First-principles data

At the LDA level, FePt2Zn (space group P4/mmm) shows a magnetic moment of 0.8 μB/atom. At the r²SCAN level, Rb3TaSe3Te (space group Cmc21) shows a calculated smallest direct gap of 2.209 eV. At the PBEsol level, YVOSe2 (space group C2/m) (spins alternating (001) planes) shows a density of 6.050 g/cm³ and a mean distance to the nearest neighbour of 2.304 Å. At the HSE06+D3(BJ) level, V5S4Se6 (space group P3m1) (-3.6% uniaxial strain along [1-100], other dimensions held) shows a calculated band gap of 0.0 eV. According to LDA, Cd2PtO4 (space group Cmmm) (on the lattice of Ca2PtO4) has a calculated band gap of 0.2 eV. According to TPSS, LaNiSn (space group P-62m) (remark: doubtful: it includes the strain energy of another functional's geometry) has a formation energy of -0.7 eV/atom. According to EAM (force field), Co4PtCu (space group P-6) has a shear modulus (Hill average) of 60.85 GPa, a Young's modulus (Hill average) of 165.1 GPa, an elastic constant C11 of 256.9 GPa, an elastic constant C12 of 165.3 GPa, an elastic constant C13 of 133.9 GPa and an elastic constant C33 of 349.2 GPa. At the PBEsol level, W2Mo (space group Cmcm) shows a density of states within about 0.2 eV of the Fermi level of 0.508 states/eV per atom. At the BLYP+D3(BJ) level, PNO2F6 (space group C2/m) (-1% biaxial strain in the (001) plane) shows a volume of 11 Å³/atom. According to PBEsol, FeRuN4 (space group P21212) has a density of states within about 0.4 eV of the Fermi level of 0.710 states/eV per atom. At the r²SCAN level, PtCu2Al3 (space group P4/mmm) shows a density of states within about 0.2 eV of the Fermi level of 0.230 states/eV per atom. According to HSE06, IrPtAg2Al4 (space group P4mm) (+1.5% uniaxial strain along [100]) has a calculated band gap of 0.0 eV. At the PBE+U level, Sr5MoCr4O15 (space group P1) shows a magnetic moment of 0.0 μB/atom. At the HSE06+D3 level, InGa7Se5S3 (space group P3m1) (at 3 GPa) shows a calculated smallest direct gap of 1.880 eV. At the HSE06 level, RuNiAl2 (space group P4/mmm) shows an elastic Debye temperature of 576.6 K. According to r²SCAN, WCrO6 (space group P4/nmm) has a volume of 14 Å³/atom.